Simulation summary

## PbS2 (space group I4/mcm), (100) surface, 9.1 Å film
GGA-PBE results
ionization potential: 4.47 eV

## NaCl-type MgTe, (001) surface plane, 14.9 Å film
GGA-PBE results
ionization potential: 4.95 eV

## diamond cubic Si, (001) surface plane, 5.4 Å film, hydrogen-capped
r²SCAN results
ionization potential: 5.56 eV

## rhombohedral ordered Cd₀.₅Zn₀.₅S (space group R3m), (112̄0) surface plane, 5.9 Å film
LDA results
ionization potential: 6.18 eV

## monoclinic HgPSe₃ (space group C2/c), freestanding sheet, 1 layer
HSE06@PBE results
ionization potential: 6.18 eV

## rhombohedral GaBAsSb (space group R3m), (112̄0) surface plane, 7.7 Å film
GGA-PBEsol results
ionization potential: 4.89 eV

## InGa2Al3As6 (space group Cm), (010) surface, 18.3 Å film
WC results
ionization potential: 5.05 eV

## trigonal AgCuCl₂ (space group P3m1), (112̄0) surface plane, 7.9 Å film
HSE06 results
ionization potential: 6.59 eV

## PtCoOSe (space group R3m), (11-20) surface, 6.3 Å film
GGA-PBE results
ionization potential: 5.03 eV

## rhombohedral ordered Sr₀.₅Ca₀.₅S₀.₅Te₀.₅ (space group R3m), (112̄0) surface plane, 8.8 Å film
PBE+D3(BJ) results
ionization potential: 4.39 eV

## chalcopyrite AgInSe₂ (space group I4̄2d), (110) surface plane, 8.6 Å film
r²SCAN results
ionization potential: 5.88 eV

## orthorhombic ordered W₀.₅Mo₀.₅O₃ (space group Amm2), freestanding sheet, 1 layer
revPBE results
remark: doubtful
ionization potential: 7.89 eV